Relaxed structures from a DFT study of a Ge dangling bond (backed by two Ge and one Si) near the interface of SiO2 on relaxed Si0.25Ge0.75(001)

They can include metastable forms and reference structures, such as a clean host or a free molecule. Learned potentials proposed many of the starting structures, and made any amorphous part.

A reaction's end (Ge70H6O73Si66), relaxed in r2SCAN:
215
Lattice="11.2212 0 0 0 11.2212 0 0.0683 0.5976 30.4881" pbc="T T T"
O 10.592 5.517 0.114
O 11.149 0.351 0.344
O 3.573 11.133 0.437
Ge 6.677 1.173 0.503
Ge 1.679 7.413 0.484
O 5.364 9.301 0.467
Si 4.792 4.819 0.716
Si 6.678 6.38 0.728
Si 0.977 1.513 0.841
Si 10.095 10.394 0.792
Si 9.63 4.478 0.913
Si 5.882 8.371 1.718
Si 2.767 0.38 1.822
Ge 5.673 2.937 1.926
Ge 2.908 5.811 1.879
Ge 0.103 8.657 1.939
Ge 8.354 0.184 2.021
Ge 11.04 3.033 2.147
Ge 8.31 5.757 2.327
Ge 4.179 1.605 3.33
Ge 1.457 4.409 3.343
Ge 4.301 7.262 3.288
Ge 7.054 9.821 3.317
Ge 1.583 10.025 3.309
Ge 9.869 7.282 3.411
Ge 9.702 1.583 3.534
Ge 7.014 4.193 3.589
Si 2.915 8.623 4.743
Ge 5.593 11.306 4.687
Ge 0.04 0.129 4.75
Si 2.832 3.005 4.758
Ge 5.57 5.744 4.794
Ge 0.031 5.793 4.778
Si 8.482 8.613 4.821
Si 8.432 2.939 4.995
Ge 1.439 1.593 6.133
Ge 1.475 7.226 6.126
Ge 7.066 7.168 6.141
Ge 6.994 1.487 6.195
Si 4.177 4.362 6.176
Si 9.861 4.382 6.2
Si 4.233 9.972 6.153
Si 9.857 9.976 6.174
Ge 2.849 0.155 7.544
Ge 5.635 8.592 7.537
Ge 0.03 2.983 7.567
Ge 5.587 2.958 7.557
Ge 2.821 5.772 7.563
Ge 8.461 5.764 7.578
Ge 0.03 8.593 7.563
Ge 8.464 11.343 7.581
Ge 4.204 1.575 9.013
Ge 9.843 1.574 8.992
Ge 7.051 4.331 8.983
Ge 1.439 4.358 9.004
Ge 4.225 7.194 8.974
Ge 9.833 7.193 9.006
Ge 7.054 9.95 8.998
Ge 1.456 9.972 9
Si 2.844 2.993 10.399
Si 8.47 2.967 10.381
Ge 11.217 5.736 10.403
Ge 5.611 5.75 10.375
Si 2.858 8.582 10.39
Si 8.435 8.586 10.392
Ge 0.025 11.373 10.413
Ge 5.639 11.373 10.404
Si 9.808 9.958 11.739
Ge 1.463 1.608 11.796
Ge 7.085 1.596 11.787
Si 9.821 4.325 11.776
Si 4.213 4.364 11.765
Ge 1.452 7.153 11.757
Ge 7.03 7.179 11.766
Si 4.239 9.957 11.756
Ge 8.425 5.723 13.139
Ge 11.18 8.54 13.088
Ge 2.906 11.381 13.148
Ge 11.241 3.004 13.215
Ge 5.657 3.051 13.157
Ge 2.827 5.712 13.203
Ge 5.589 8.568 13.188
Ge 8.486 11.362 13.182
Ge 1.391 9.954 14.417
Ge 4.341 1.601 14.573
Ge 9.844 1.596 14.634
Ge 9.832 7.086 14.553
Ge 4.143 7.18 14.634
Ge 7.087 9.917 14.578
Ge 1.447 4.337 14.724
Ge 7.002 4.46 14.674
Si 8.508 8.525 15.935
Si 2.666 8.59 15.913
Si 2.883 2.863 16.038
Si 8.428 3.02 15.976
Ge 0.085 11.342 15.955
Ge 5.76 11.365 15.995
Ge 11.241 5.814 16.133
Ge 5.575 5.917 16.139
Ge 3.775 10.362 17.026
Si 2.045 0.851 17.125
Si 10.312 9.507 17.113
Si 7.224 1.55 17.332
Si 0.839 7.831 17.254
Si 4.278 4.284 17.362
Si 7.061 7.391 17.44
Ge 9.902 4.202 17.482
H 10.919 3.154 17.961
O 8.444 0.905 18.261
O 7.748 6.28 18.402
Si 5.556 2.66 18.535
O 3.324 5.082 18.483
O 6.491 8.546 18.478
H 3.976 10.003 18.495
O 9.891 9.931 18.654
O 1.874 0.793 18.787
O 1.038 7.699 18.905
O 4.388 1.587 18.98
Si 8.891 5.497 19.23
Si 9.015 11.09 19.367
O 0.91 5.199 19.611
Si 2.947 1.576 19.717
Si 2.406 4.62 19.735
O 2.309 3.039 19.83
O 9.965 6.596 19.779
O 6.211 3.203 19.915
Si 0.348 6.679 19.956
Si 6.656 9.18 19.964
O 7.698 10.409 20.029
O 9.973 0.628 20.453
O 8.164 4.828 20.526
O 5.21 9.708 20.507
Si 6.703 4.292 20.982
O 5.6 5.476 21.022
O 7.167 8.05 21.028
O 3.001 5.126 21.139
O 3.188 1 21.192
O 3.954 7.53 21.27
O 0.724 7.081 21.469
Si 4.228 5.995 21.685
Si 4.412 9.007 21.742
Si 10.547 11.463 21.931
O 10.054 9.937 22.12
O 3.115 9.838 22.212
O 0.937 11.467 22.19
O 6.801 3.534 22.39
Si 2.545 11.355 22.383
Si 6.942 8.032 22.637
O 5.522 8.791 22.933
O 9.867 1.22 23.019
Si 0.515 6.848 23.047
O 6.925 6.51 23.17
O 4.223 5.826 23.296
O 11.076 5.419 23.408
O 8.127 8.759 23.422
Si 9.682 9.138 23.465
O 10.696 7.918 23.621
O 3.081 0.656 23.819
O 1.927 7.01 23.825
Si 6.534 3.08 23.91
O 5.141 2.288 24.078
Si 9.275 1.934 24.341
O 7.666 2.006 24.314
O 9.819 3.434 24.364
Si 3.225 6.299 24.479
Si 10.148 4.963 24.655
Si 7.201 5.941 24.668
O 9.857 10.059 24.736
O 6.577 4.445 24.805
O 8.803 5.844 24.836
Si 4.057 1.4 24.883
O 2.799 5.018 25.351
O 3.951 7.388 25.424
O 9.706 1.189 25.709
O 3.147 2.435 25.721
O 6.55 7.005 25.718
H 1.375 8.36 25.678
O 4.76 11.599 25.945
O 10.979 5.09 26.032
Si 10.263 10.921 25.998
O 0.651 10.989 26.147
Si 3.207 3.88 26.419
Si 5.204 7.601 26.435
O 0.866 8.246 26.485
H 0.998 7.329 26.75
O 5.231 9.168 26.858
O 4.656 4.184 27.064
Si 4.52 10.595 27.215
O 9.614 10.248 27.318
O 2.92 10.435 27.382
O 2.186 3.89 27.647
Si 10.72 5.036 27.619
Si 1.453 11.059 27.552
O 5.004 6.71 27.774
O 1.456 1.395 27.965
O 9.219 5.548 27.956
O 10.958 3.53 28.198
Si 5.231 5.161 28.211
O 6.79 4.749 28.344
O 0.561 6.087 28.277
Si 1.221 2.896 28.46
Si 10.316 9.74 28.681
O 0.64 10.25 28.694
O 5.059 11.173 28.652
O 10.328 8.15 28.936
Si 8.061 5.417 29.076
Si 0.175 7.069 29.525
O 4.505 4.975 29.645
H 7.428 2.315 29.742
O 7.532 6.824 29.733
O 9.499 10.424 29.899
O 1.583 2.943 30.027
O 8.656 4.467 30.267
Si 5.101 11.344 30.289
H 2.752 9.021 30.422

A reaction's end (Ge70H6O73Si66), relaxed in r2SCAN:
215
Lattice="11.2212 0 0 0 11.2212 0 0.0683 0.5976 30.4881" pbc="T T T"
O 10.562 5.543 0.089
O 11.097 0.381 0.364
O 5.59 9.348 0.414
Ge 6.789 1.192 0.478
Ge 1.688 7.254 0.454
O 3.808 11.221 0.573
Si 4.81 4.793 0.749
Si 6.685 6.371 0.741
Si 1 1.489 0.823
Si 10.102 10.37 0.805
Si 9.636 4.482 0.902
Si 5.91 8.38 1.698
Si 2.829 0.409 1.845
Ge 5.731 2.916 1.925
Ge 2.912 5.733 1.931
Ge 0.181 8.649 1.911
Ge 8.375 0.156 2.05
Ge 11.073 3.033 2.123
Ge 8.334 5.761 2.333
Ge 4.296 7.276 3.263
Ge 7.057 9.807 3.337
Ge 1.625 10.038 3.308
Ge 4.214 1.632 3.36
Ge 1.461 4.373 3.393
Ge 9.913 7.288 3.396
Ge 9.733 1.582 3.523
Ge 7.036 4.199 3.595
Ge 0.064 0.129 4.748
Si 2.931 8.623 4.749
Ge 5.607 11.304 4.703
Si 2.858 3 4.8
Ge 0.042 5.792 4.791
Ge 5.579 5.757 4.78
Si 8.512 8.61 4.819
Si 8.457 2.935 4.99
Ge 1.49 7.226 6.133
Ge 7.088 7.164 6.136
Ge 7.016 1.487 6.198
Ge 1.462 1.576 6.151
Si 4.198 4.378 6.189
Si 9.875 4.377 6.209
Si 4.248 9.967 6.165
Si 9.879 9.978 6.175
Ge 5.658 8.588 7.54
Ge 0.049 2.978 7.573
Ge 5.607 2.961 7.56
Ge 2.837 5.778 7.576
Ge 8.47 5.757 7.583
Ge 0.044 8.593 7.569
Ge 8.482 11.342 7.585
Ge 2.865 11.364 7.563
Ge 4.219 1.577 9.018
Ge 9.857 1.573 8.999
Ge 7.063 4.33 8.994
Ge 1.452 4.358 9.01
Ge 4.242 7.198 8.984
Ge 9.843 7.192 9.008
Ge 7.069 9.95 9.003
Ge 1.466 9.966 9.014
Si 2.855 2.992 10.406
Si 8.482 2.964 10.389
Ge 5.621 5.748 10.384
Ge 11.224 5.734 10.408
Si 2.87 8.58 10.401
Si 8.446 8.584 10.399
Ge 0.035 11.371 10.423
Ge 5.65 11.373 10.408
Si 9.816 9.957 11.748
Ge 1.471 1.608 11.804
Ge 7.093 1.594 11.795
Si 9.829 4.324 11.785
Si 4.221 4.363 11.775
Ge 1.46 7.15 11.762
Ge 7.039 7.177 11.774
Si 4.248 9.96 11.764
Ge 8.429 5.718 13.149
Ge 11.189 8.537 13.094
Ge 5.664 3.048 13.166
Ge 11.247 3.002 13.225
Ge 2.83 5.709 13.211
Ge 5.594 8.567 13.193
Ge 2.912 11.382 13.158
Ge 8.492 11.361 13.191
Ge 1.395 9.953 14.424
Ge 4.343 1.604 14.583
Ge 9.846 1.597 14.644
Ge 9.84 7.081 14.558
Ge 4.143 7.182 14.638
Ge 7.089 9.915 14.583
Ge 1.45 4.337 14.736
Ge 7.003 4.456 14.688
Si 8.509 8.519 15.933
Si 2.667 8.59 15.923
Si 8.429 3.017 15.994
Ge 0.085 11.34 15.961
Ge 5.757 11.361 15.998
Si 2.885 2.866 16.053
Ge 11.243 5.811 16.145
Ge 5.564 5.913 16.146
Ge 3.773 10.364 17.035
Si 2.043 0.852 17.133
Si 10.31 9.501 17.111
Si 7.21 1.546 17.339
Si 0.84 7.83 17.265
Si 4.264 4.295 17.391
Si 7.056 7.383 17.431
Ge 9.901 4.205 17.501
H 10.919 3.161 17.985
O 8.415 0.885 18.276
O 7.735 6.272 18.399
Si 5.551 2.667 18.549
O 3.297 5.081 18.512
O 6.481 8.544 18.461
H 3.976 10.011 18.504
O 9.882 9.919 18.651
O 1.867 0.795 18.795
O 1.031 7.713 18.916
O 4.37 1.612 19
Si 8.882 5.509 19.24
Si 9.001 11.069 19.371
Si 2.926 1.588 19.731
O 0.889 5.229 19.667
O 2.265 3.043 19.848
Si 2.377 4.626 19.768
O 9.944 6.624 19.776
O 6.244 3.184 19.921
Si 0.325 6.716 19.981
Si 6.643 9.153 19.957
O 7.699 10.369 20.046
O 9.968 0.609 20.447
O 8.157 4.849 20.541
O 5.199 9.688 20.499
Si 6.708 4.279 20.994
O 5.573 5.433 21.039
O 7.128 7.995 21.003
O 3.175 1.005 21.202
O 2.978 5.112 21.177
O 3.95 7.508 21.277
O 0.66 7.168 21.492
Si 4.214 5.975 21.713
Si 4.405 8.989 21.738
Si 10.545 11.453 21.924
O 10.041 9.934 22.133
O 3.113 9.828 22.202
O 0.931 11.448 22.188
O 6.831 3.518 22.4
Si 2.54 11.341 22.384
Si 6.918 7.979 22.613
O 5.522 8.777 22.924
O 9.869 1.222 23.002
Si 0.495 6.914 23.076
O 6.867 6.469 23.175
O 4.216 5.827 23.325
O 11.003 5.499 23.385
O 8.139 8.657 23.373
Si 9.652 9.147 23.478
O 10.752 8.017 23.737
O 3.076 0.636 23.824
O 1.922 6.994 23.812
Si 6.54 3.054 23.912
O 5.143 2.264 24.049
O 7.664 1.972 24.331
Si 9.277 1.951 24.313
O 9.756 3.47 24.258
Si 3.196 6.29 24.497
Si 10.095 4.982 24.619
Si 7.155 5.921 24.678
O 9.639 10.117 24.732
O 6.566 4.412 24.821
O 8.759 5.865 24.846
Si 4.069 1.379 24.871
O 2.771 4.985 25.335
O 3.909 7.365 25.467
O 9.778 1.255 25.69
O 3.173 2.41 25.726
O 6.502 6.977 25.736
O 4.791 11.585 25.927
O 10.929 5.033 25.994
O 0.595 10.828 26.047
Si 10.197 10.939 25.964
Si 3.183 3.862 26.412
Si 5.168 7.591 26.458
O 5.2 9.159 26.881
O 4.609 4.208 27.087
Si 4.512 10.606 27.207
O 9.546 10.294 27.304
O 2.9 10.474 27.314
Si 1.401 11.018 27.445
O 2.13 3.829 27.61
Si 10.681 5.027 27.581
O 1.268 1.348 27.848
O 4.972 6.728 27.823
O 9.181 5.544 27.929
O 10.904 3.532 28.201
Si 5.198 5.167 28.241
O 0.523 6.082 28.214
Si 1.147 2.847 28.409
O 6.755 4.749 28.366
O 0.612 10.123 28.537
Si 10.264 9.728 28.641
O 5.037 11.196 28.642
O 10.267 8.131 28.864
Si 8.043 5.419 29.071
Si 0.128 7.054 29.452
H 3.6 8.145 29.565
O 4.476 4.983 29.676
O 7.521 6.827 29.734
H 7.614 2.354 29.774
O 9.521 10.415 29.896
O 1.589 2.837 29.956
O 3.172 8.723 30.21
O 8.657 4.479 30.26
Si 5.228 11.377 30.273
H 2.243 10.528 30.375
H 1.583 10.84 30.482

A reaction's end (Ge70H6O73Si66), relaxed in HSE06:
215
Lattice="11.2212 0 0 0 11.2212 0 0.0683 0.5976 30.4881" pbc="T T T"
O 10.579 5.524 0.125
O 11.15 0.343 0.365
Ge 6.679 1.168 0.503
Ge 1.674 7.408 0.495
O 5.369 9.294 0.472
O 3.584 11.123 0.452
Si 4.792 4.825 0.735
Si 0.979 1.507 0.838
Si 6.677 6.377 0.752
Si 10.097 10.388 0.804
Si 9.626 4.481 0.924
Si 5.88 8.371 1.727
Si 2.769 0.38 1.823
Ge 5.675 2.932 1.928
Ge 2.906 5.812 1.893
Ge 8.352 0.183 2.027
Ge 0.104 8.653 1.951
Ge 11.046 3.034 2.148
Ge 8.312 5.758 2.346
Ge 4.178 1.607 3.334
Ge 4.299 7.266 3.295
Ge 7.056 9.819 3.324
Ge 1.585 10.028 3.314
Ge 1.459 4.407 3.352
Ge 9.871 7.285 3.424
Ge 9.702 1.584 3.535
Ge 7.012 4.186 3.595
Si 2.917 8.628 4.749
Ge 5.593 11.306 4.687
Ge 0.041 0.131 4.751
Si 2.834 3.006 4.765
Ge 5.571 5.745 4.793
Ge 0.032 5.792 4.784
Si 8.482 8.614 4.831
Si 8.435 2.938 5
Ge 1.44 1.593 6.136
Ge 1.477 7.228 6.129
Ge 7.066 7.166 6.144
Ge 6.994 1.485 6.196
Si 4.178 4.364 6.178
Si 9.861 4.382 6.203
Si 4.234 9.975 6.156
Si 9.86 9.979 6.176
Ge 2.85 0.157 7.547
Ge 5.636 8.594 7.538
Ge 0.032 2.985 7.568
Ge 5.589 2.96 7.556
Ge 2.823 5.774 7.564
Ge 8.462 5.764 7.58
Ge 0.03 8.596 7.565
Ge 8.466 11.345 7.583
Ge 4.205 1.578 9.015
Ge 9.844 1.577 8.993
Ge 7.053 4.332 8.985
Ge 1.442 4.36 9.005
Ge 4.226 7.197 8.975
Ge 9.834 7.196 9.007
Ge 1.458 9.973 9.002
Ge 7.056 9.95 8.999
Si 2.845 2.995 10.4
Si 8.473 2.97 10.381
Ge 11.219 5.739 10.402
Ge 5.613 5.753 10.374
Si 2.86 8.584 10.391
Si 8.437 8.587 10.394
Ge 0.028 11.376 10.413
Ge 5.641 11.375 10.402
Si 9.81 9.96 11.735
Ge 1.465 1.61 11.798
Ge 7.087 1.598 11.785
Si 9.822 4.328 11.773
Si 4.215 4.367 11.763
Ge 1.455 7.156 11.756
Ge 7.031 7.181 11.767
Si 4.241 9.959 11.753
Ge 8.428 5.724 13.136
Ge 11.182 8.543 13.084
Ge 2.911 11.381 13.146
Ge 11.242 3.009 13.212
Ge 5.659 3.054 13.152
Ge 2.831 5.715 13.2
Ge 5.588 8.571 13.188
Ge 8.489 11.363 13.177
Ge 1.395 9.955 14.415
Ge 9.834 7.091 14.55
Ge 4.344 1.602 14.567
Ge 9.844 1.599 14.628
Ge 4.142 7.186 14.636
Ge 7.091 9.92 14.574
Ge 1.448 4.344 14.72
Ge 7.005 4.46 14.67
Si 8.511 8.529 15.931
Si 2.661 8.594 15.916
Ge 0.09 11.348 15.943
Si 2.885 2.866 16.023
Si 8.431 3.019 15.975
Ge 5.763 11.37 15.989
Ge 11.24 5.818 16.126
Ge 5.581 5.918 16.132
Ge 3.775 10.371 17.019
Si 2.05 0.861 17.112
Si 10.315 9.517 17.102
Si 7.223 1.556 17.332
Si 4.277 4.282 17.347
Si 0.831 7.835 17.253
Si 7.07 7.386 17.434
Ge 9.913 4.197 17.474
H 10.931 3.148 17.948
O 8.428 0.918 18.278
O 7.77 6.275 18.38
Si 5.546 2.662 18.523
O 3.32 5.077 18.46
O 6.499 8.533 18.476
H 3.977 10.013 18.489
O 9.894 9.955 18.636
O 1.87 0.816 18.771
O 1.017 7.697 18.903
O 4.379 1.589 18.957
Si 8.894 5.484 19.221
Si 9.014 11.096 19.367
O 0.914 5.198 19.597
Si 2.946 1.585 19.705
Si 2.411 4.627 19.72
O 2.32 3.049 19.833
O 9.962 6.574 19.789
O 6.185 3.205 19.906
Si 0.343 6.67 19.955
Si 6.661 9.172 19.957
O 7.707 10.395 20.02
O 9.97 0.624 20.46
O 8.153 4.808 20.502
O 5.216 9.706 20.49
Si 6.696 4.282 20.971
O 5.604 5.472 21.031
O 7.164 8.049 21.027
O 3.008 5.15 21.111
O 3.19 1.006 21.175
O 3.975 7.54 21.284
O 0.716 7.064 21.47
Si 4.232 6 21.682
Si 4.426 9.022 21.737
Si 10.56 11.471 21.934
O 10.08 9.947 22.138
O 3.13 9.854 22.201
O 0.949 11.481 22.18
O 6.802 3.521 22.375
Si 2.555 11.367 22.373
Si 6.944 8.047 22.634
O 5.538 8.828 22.924
O 9.885 1.225 23.023
Si 0.511 6.841 23.048
O 6.909 6.532 23.178
O 4.204 5.815 23.288
O 11.065 5.42 23.415
O 8.141 8.761 23.404
Si 9.691 9.139 23.469
O 10.705 7.921 23.622
O 3.09 0.667 23.808
O 1.918 6.997 23.833
Si 6.54 3.077 23.896
O 5.162 2.266 24.071
Si 9.289 1.934 24.344
O 7.684 2.022 24.304
O 9.85 3.424 24.385
Si 3.222 6.29 24.478
Si 10.142 4.96 24.662
Si 7.188 5.941 24.663
O 6.562 4.446 24.782
O 8.787 5.824 24.823
O 9.84 10.041 24.755
Si 4.069 1.394 24.879
O 2.809 5.012 25.356
O 3.959 7.376 25.413
H 1.341 8.277 25.646
O 9.694 1.176 25.709
O 3.174 2.438 25.716
O 6.549 6.997 25.724
O 4.757 11.589 25.944
O 10.956 5.113 26.042
Si 10.251 10.912 26.006
O 0.636 10.979 26.146
Si 3.212 3.876 26.424
Si 5.201 7.596 26.433
O 0.911 8.238 26.501
H 0.984 7.326 26.794
O 5.218 9.163 26.854
O 4.646 4.186 27.091
Si 4.515 10.591 27.216
O 9.606 10.249 27.331
O 2.916 10.449 27.385
Si 1.444 11.055 27.545
O 2.174 3.876 27.635
Si 10.704 5.04 27.628
O 5.002 6.711 27.773
O 1.431 1.391 27.948
O 9.206 5.546 27.976
O 10.949 3.531 28.19
Si 5.225 5.17 28.229
O 0.546 6.086 28.289
Si 1.206 2.889 28.448
O 6.78 4.751 28.368
Si 10.315 9.742 28.689
O 0.637 10.249 28.691
O 5.057 11.159 28.655
O 10.328 8.155 28.944
Si 8.051 5.417 29.096
Si 0.164 7.069 29.535
H 7.43 2.313 29.742
O 4.501 5.002 29.663
O 7.524 6.82 29.757
O 9.505 10.423 29.91
O 1.569 2.927 30.014
O 8.65 4.468 30.284
Si 5.103 11.333 30.292
H 2.747 9.014 30.428

A reaction's end (Ge70H6O73Si66), relaxed in HSE06:
215
Lattice="11.2212 0 0 0 11.2212 0 0.0683 0.5976 30.4881" pbc="T T T"
O 10.476 5.572 0.1
O 11.168 0.311 0.358
Ge 1.637 7.292 0.45
Ge 6.71 1.191 0.492
O 5.51 9.36 0.482
O 3.632 11.173 0.463
Si 4.805 4.822 0.73
Si 6.683 6.377 0.733
Si 0.983 1.498 0.802
Si 10.112 10.369 0.826
Si 9.593 4.48 0.918
H 3.318 9.007 1.268
Si 5.941 8.378 1.721
Si 2.785 0.421 1.821
Ge 5.702 2.941 1.929
Ge 2.934 5.796 1.908
Ge 8.364 0.189 2.026
Ge 0.144 8.653 1.951
H 3.305 9.003 2.019
Ge 11.059 3.042 2.111
Ge 8.303 5.763 2.354
Ge 4.2 1.622 3.339
Ge 4.353 7.248 3.307
Ge 7.084 9.82 3.337
Ge 1.58 10.073 3.33
Ge 1.468 4.399 3.353
Ge 9.889 7.284 3.418
Ge 9.719 1.597 3.523
Ge 7.02 4.188 3.61
Si 2.932 8.632 4.741
Ge 5.604 11.303 4.689
Ge 0.029 0.143 4.768
Si 2.843 3.003 4.773
Ge 5.58 5.725 4.822
Ge 0.041 5.788 4.783
Si 8.502 8.609 4.839
Si 8.452 2.938 4.999
Ge 1.445 1.593 6.145
Ge 1.489 7.23 6.123
Ge 7.006 1.484 6.196
Si 4.181 4.355 6.198
Si 9.873 4.382 6.208
Ge 7.079 7.163 6.151
Si 4.243 9.974 6.16
Si 9.863 9.98 6.191
Ge 5.646 8.593 7.542
Ge 2.858 0.155 7.551
Ge 0.041 2.987 7.577
Ge 5.598 2.952 7.565
Ge 2.827 5.777 7.571
Ge 8.473 5.763 7.587
Ge 0.043 8.595 7.567
Ge 8.468 11.343 7.593
Ge 4.212 1.575 9.023
Ge 9.85 1.577 8.997
Ge 7.06 4.331 8.989
Ge 1.446 4.363 9.014
Ge 4.234 7.198 8.98
Ge 9.844 7.197 9.012
Ge 7.058 9.95 9.009
Ge 1.466 9.972 9.007
Si 2.852 2.996 10.405
Si 8.478 2.968 10.387
Ge 11.222 5.74 10.412
Ge 5.618 5.752 10.378
Si 2.867 8.585 10.397
Si 8.443 8.586 10.399
Ge 0.033 11.375 10.417
Ge 5.643 11.372 10.413
Si 9.814 9.961 11.741
Ge 1.469 1.611 11.802
Ge 7.09 1.598 11.791
Si 9.825 4.327 11.781
Si 4.22 4.368 11.769
Ge 1.46 7.156 11.762
Ge 7.035 7.18 11.772
Si 4.243 9.959 11.763
Ge 8.427 5.72 13.144
Ge 11.186 8.543 13.088
Ge 11.245 3.009 13.219
Ge 5.662 3.054 13.158
Ge 2.833 5.715 13.206
Ge 5.591 8.569 13.192
Ge 2.912 11.384 13.154
Ge 8.491 11.364 13.183
Ge 1.395 9.957 14.42
Ge 4.344 1.607 14.576
Ge 9.844 1.601 14.635
Ge 9.838 7.088 14.55
Ge 4.142 7.187 14.641
Ge 7.091 9.919 14.576
Ge 1.451 4.344 14.727
Ge 7.003 4.458 14.682
Si 8.511 8.524 15.926
Si 2.661 8.596 15.921
Ge 0.089 11.349 15.946
Si 2.888 2.872 16.038
Si 8.431 3.019 15.986
Ge 5.761 11.368 15.991
Ge 11.241 5.818 16.132
Ge 5.572 5.916 16.141
Ge 3.772 10.375 17.025
Si 2.047 0.865 17.116
Si 10.313 9.513 17.096
Si 7.214 1.554 17.336
Si 0.83 7.836 17.255
Si 4.268 4.293 17.375
Si 7.069 7.382 17.426
Ge 9.912 4.202 17.485
H 10.931 3.156 17.966
O 8.413 0.906 18.284
O 7.761 6.272 18.38
Si 5.545 2.666 18.535
O 3.306 5.076 18.494
O 6.496 8.537 18.458
H 3.975 10.02 18.495
O 9.886 9.943 18.63
O 1.862 0.82 18.774
O 1.011 7.708 18.905
O 4.363 1.609 18.965
Si 8.889 5.493 19.228
Si 9.007 11.081 19.364
Si 2.93 1.595 19.712
O 0.905 5.227 19.651
Si 2.393 4.632 19.756
O 9.949 6.594 19.789
O 2.287 3.052 19.852
O 6.212 3.177 19.918
Si 6.656 9.158 19.946
Si 0.328 6.705 19.974
O 7.709 10.374 20.029
O 9.974 0.605 20.451
O 8.151 4.816 20.51
O 5.212 9.694 20.479
Si 6.707 4.26 20.985
O 7.144 8.015 21.001
O 5.588 5.424 21.052
O 3.186 1.004 21.176
O 2.996 5.135 21.154
O 3.984 7.518 21.272
O 0.671 7.155 21.482
Si 4.23 5.984 21.706
Si 4.425 9.003 21.724
Si 10.564 11.463 21.924
O 3.132 9.839 22.185
O 10.069 9.949 22.158
O 0.951 11.462 22.176
O 6.844 3.492 22.385
Si 2.559 11.35 22.365
Si 6.932 8.008 22.608
O 5.541 8.81 22.91
O 9.895 1.232 23.002
Si 0.506 6.909 23.065
O 6.883 6.497 23.16
O 4.213 5.838 23.314
O 11.026 5.492 23.38
O 8.147 8.693 23.369
Si 9.668 9.149 23.487
O 10.747 7.998 23.716
O 3.097 0.646 23.802
O 1.926 7.006 23.811
Si 6.566 3.05 23.905
O 5.193 2.225 24.06
O 7.715 2.007 24.343
Si 9.323 1.956 24.321
O 9.842 3.459 24.298
Si 3.205 6.308 24.49
Si 10.122 4.99 24.619
Si 7.163 5.928 24.652
O 6.56 4.424 24.785
O 8.764 5.839 24.814
O 9.676 10.077 24.772
Si 4.08 1.379 24.864
O 2.794 5.01 25.34
O 3.929 7.384 25.447
O 9.819 1.234 25.684
O 3.186 2.437 25.683
O 6.523 6.989 25.706
O 4.747 11.578 25.946
O 10.934 5.104 26
Si 10.232 10.926 25.982
O 0.626 10.794 26.086
Si 3.199 3.873 26.399
Si 5.189 7.589 26.442
O 5.222 9.157 26.865
O 4.62 4.183 27.092
Si 4.522 10.583 27.22
O 9.598 10.327 27.344
O 2.909 10.426 27.384
Si 1.427 11.028 27.474
O 2.14 3.839 27.59
Si 10.679 5.025 27.581
O 1.325 1.365 27.817
O 5.012 6.702 27.78
O 9.182 5.526 27.946
O 10.905 3.508 28.136
Si 5.211 5.158 28.23
O 0.517 6.043 28.268
Si 1.155 2.858 28.379
O 6.763 4.727 28.366
O 0.658 10.187 28.632
Si 10.305 9.746 28.675
O 5.049 11.169 28.652
O 10.318 8.147 28.82
Si 8.04 5.397 29.081
H 2.546 9.238 29.271
Si 0.099 7.036 29.475
H 7.485 2.335 29.746
O 4.493 4.986 29.666
O 7.528 6.807 29.74
O 1.548 2.856 29.934
O 9.532 10.387 29.928
O 2.955 8.807 30.026
O 8.635 4.451 30.273
Si 5.141 11.36 30.29
